Simulation summary

Compound	System	Functional	Remark	Segregation energy from the sixth atomic layer to the third atomic layer (negative if favourable) [eV]	Segregation energy from the sixth atomic layer to the fourth atomic layer (negative if favourable) [eV]
H/Ge(110)	neutral Se atom on Ge's site, periodic surface cell, 1.36 nm²	HSE06-D3(BJ)//r²SCAN+rVV10	r2SCAN+rVV10 missed its lab check	0.04	0.00